DFT results

r²SCAN+D3(BJ) gives Ba2 Ga1 Nb1 O6 in Fm-3m, No. 225 a static relative permittivity of 30.5.